Computed values

CuBa₂Si (#160)
functional: DFT-HSE06
elastic constant C13: 2.72 GPa
elastic constant C33: 24.85 GPa
elastic constant C44: 1.01 GPa
Poisson's ratio (Hill average): 0.312

Y₂BaO₄ (#63)
functional: HSE12s
remark: doubtful
hole mass (harmonic mean over directions): 2.392 m_e

GaAgMgTe₃ (#8)
functional: WC
remark: doubtful: it includes the strain energy of another functional's geometry
formation energy: -0.40 eV/atom

Ru₂VZr (#225)
functional: DFT-r2SCAN
density: 9.348 g/cm³
mean distance to the nearest neighbour: 2.708 Å
lattice constant a: 6.254 Å
mean distance from the V site to its 8 nearest neighbours: 2.708 Å

Tl₃SbSe₃ (#160)
functional: TPSSh
theoretical band gap: 1.39 eV

LiScBaSSe₂ (#63), ε_biax = +1% in the (100) plane
functional: DFT-PBEsol
lowest optical phonon at the zone centre (negative if imaginary): 64.63 cm⁻¹
mean electronic relative permittivity: 7.267
long-wavelength refractive index (mean over directions): 2.696

Hg₅CdS₂Se₄ (#1), ε_biax = -0.5% in the (001) plane
functional: PET-MAD-S 1.6 (machine-learned potential)
remark: without LO-TO splitting
highest zone-center phonon: 259 cm-1

W₂NbS₄ (#12)
functional: DFT-r2SCAN
remark: without LO-TO splitting
highest zone-center phonon: 401 cm-1

ZnPbSn₂SeTe₃ (#38)
functional: DFT-HSE06
remark: doubtful: the gap is so narrow that the bands may be inverted
electron effective mass: 0.17 m_e

Mo₃Nb₅ (#123), pressure: 6 GPa
functional: DFT-HSE06
volume: 16.3 Å³/atom

Al₃Cu₃NbMo (#99)
functional: DFT-PBEsol
volume: 14.1 Å³/atom

Au₄Ni (#87)
functional: HISS
theoretical band gap: 0.00 eV